Simulation summary

- HCOOH(ads) → HCOO(ads) + H(ads) on Ir(211) at a CO precoverage of 9.1 nm⁻², 1.09 nm² cell: harmonic transition-state theory on RPBE//rev-vdW-DF2 (remark: the reactant is unbound in this method, so this means little) log10 k$_{fwd}$ (s⁻¹) at 200 °C 7.4, log10 k$_{fwd}$ (s⁻¹) at 300 °C 8.4, log10 k$_{fwd}$ (s⁻¹) at 400 °C 9.1